According to transition-state theory on HSE06-D3(BJ)//r²SCAN+rVV10, the reaction O-H* + RuO4 → O-RuO3(OH)* on dried amorphous SiO2 surface exposing strained Si sites (free OH density 1.4 nm⁻²) (1.45 nm² cell, gas at 10 Pa) (remark: r2SCAN+rVV10 missed its lab check on sticking probabilities; one patch of a glass that a learned potential made; the slab has a lower form; with estimated vibrations) has a log10 of the rate constant of the reaction from the adsorbed state in s⁻¹ (250 °C) of -1.3.
According to transition-state theory on optB88-vdW//r²SCAN+rVV10, the reaction N-[C2H6ClSi]* + MoO2Cl2 → N-MoOCl2(O[C2H6ClSi])* at a full inhibitor layer of dichlorodimethylsilane (bound by SiMe2Cl2 + H* → SiC2H6Cl* + HCl; 2.6 per nm²), less one molecule per cell, on amorphous Si3N4 with 4.3 NH2 and 4.3 NH per nm² (1.16 nm² cell, gas at 10 Pa) (remark: not checked against measurements; its edge-sharing tetrahedra may be unusually reactive; one patch of a glass that a learned potential made; the slab has a lower form; with estimated vibrations) has a log10 of the rate constant of the reaction from the adsorbed state in s⁻¹ (400 °C) of -6.3.